When Ti4PtNiAl6 [Imm2] (+1% biaxial strain parallel to (001), zero out-of-plane strain) is calculated with DFT-PBEsol, the DOS within ~0.4 eV of EF is 0.723 states/eV per atom, the strain energy per atom is 2.910 meV atom⁻¹ and the average in-plane normal stress (+ tensile, − compressive) is 2.979 GPa.

We ran optB88-vdW on Mg4La2AuAg [Amm2] and found that its DOS within ~0.4 eV of EF is 0.657 states/eV per atom.

We ran DFT-PBEsol on MgAgZn2Se4 [Fmm2] and found that its DOS within ~0.4 eV of EF is 0.487 states/eV per atom.

When AlB2-type TaB2 [P6/mmm] is calculated with PBEsol+SOC, the DOS within ~0.4 eV of EF is 0.329 states/eV per atom.

We ran DFT (LDA) on PuGe3 [Pm-3m] (remark: not the ground state) and found that its DOS within ~0.4 eV of EF is 1.367 states/eV per atom and its largest on-site spin moment is 4.513 μ_B.

We ran DFT-r2SCAN on Y6Cu4AgAu [I4/mmm] and found that its DOS within ~0.4 eV of EF is 0.623 states/eV per atom, its polycrystalline shear modulus in the Voigt-Reuss-Hill approximation is 33.00 GPa, its Young's modulus E in the Hill approximation is 86.67 GPa, its c11 is 121.6 GPa, its c12 is 50.43 GPa and its c13 is 57.84 GPa.

When Hf3ZrO2 [C2/m] is calculated with DFT-HSE06, the DOS within ~0.4 eV of EF is 0.252 states/eV per atom.

When Hf5Zr3Pt2Cu2 [Cm] (under 1.5 GPa pressure) is calculated with DFT-PBEsol, the DOS within ~0.4 eV of EF is 0.662 states/eV per atom.